ThSc₃As₄ [No. 221] | r2SCAN meta-GGA | density 6.037 g/cm³ | mean distance to the nearest neighbour 2.840 Å | lattice constant a 5.681 Å | mean distance from Th to its 6 nearest neighbours 2.840 Å | mean distance from Sc to its 6 nearest neighbours 2.840 Å
SnSi5GeC5 [Pm] | DFT (PBEsol) | density 4.296 g/cm³ | mean distance to the nearest neighbour 1.955 Å | lattice constant a 5.759 Å | lattice constant b 3.224 Å | lattice constant c 8.158 Å | β of the conventional cell 90.32 °
Hg₂TeSe [No. 115] | DFT (PBE) | density 7.455 g/cm³ | mean distance to the nearest neighbour 2.773 Å | mean distance from Se to its 4 nearest neighbours 2.744 Å | mean distance from Te to its 4 nearest neighbours 2.861 Å
Hf₃ZrSn₂O₂ [No. 5] | DFT (PBEsol) | density 10.05 g/cm³ | mean distance to the nearest neighbour 2.305 Å | lattice constant a 9.752 Å | lattice constant b 5.751 Å | lattice constant c 5.553 Å | β of the conventional cell 108.1 °